Simulation summary

OFR2 gives a neutral Si-on-N antisite defect (site 1 of 2) in Hf4SiN3 (P63/mmc) (64-atom cell, from the pure elements) (remark: doubtful: it includes the strain energy of another functional's geometry) a formation energy of 5.66 eV.